Formula  Symmetry  Case  Functional  Remark  Result
NaIrS2  #164  -  MACE-MPA-0+D3(BJ) (machine-learned potential)  without LO-TO splitting  ω_max(Γ) 311 cm⁻¹
TiMnIr  #74  -  DFT-PBEsol  -  total magnetic moment per atom 0.00 μ_B/atom
ScMnPt2  #123  -1.2% (001) biaxial strain  DFT-r2SCAN  -  density of states N(E) averaged over approximately E_F ± 0.2 eV 0.274 states/eV per atom; Fermi-surface average of v_F 5.813 10⁵ m/s; spin polarisation near the Fermi level -55.03 %; largest local magnetic moment (spin contribution) 3.981 μ_B
ScInSi2  #164  -  DFT-HSE06  -  V/N 19.8 Å³ per atom
FePtPdNi  #25  -2.4% (100) biaxial strain  DFT-PBEsol  -  a 3.872 Å; b lattice parameter 3.683 Å; unit-cell parameter c 10.77 Å; ρ_calc 13.49 g/cm³; mean nearest-neighbor separation 2.539 Å; shortest Ni–neighbor distance in the first coordination shell 2.485 Å
C10H14O4Pt  #2  at 1.5 GPa  HSE12  -  calculated lowest direct band-gap energy E_dir 4.048 eV; harmonic mean of the directional hole effective masses 1.630 m0
YSO  #8  Cm site ordering, fraction of unlike pairs = 82%  HISS  -  calculated E_g 4.30 eV
Zn2SiO4  #122  -  DFT-PBEsol  doubtful  harmonic mean of the directional hole effective masses 2.753 m0
SnZn5S3TeSe2  #8  -  DFT-r2SCAN  -  formation energy from the elements -0.65 eV/atom
Sr3N2  #167  -  DFT-PBEsol  -  bulk modulus B_0 58 GPa
Co2CuSn  #225  -  DFT-r2SCAN  -  ρ_calc 9.820 g/cm³; mean nearest-neighbor separation 2.545 Å; a 5.877 Å; avg. NN distance at the Co site (8 neighbors) 2.545 Å
La2Ru3CoZn4  #115  -  DFT-PBEsol  doubtful  total magnetic moment per atom 0.07 μ_B/atom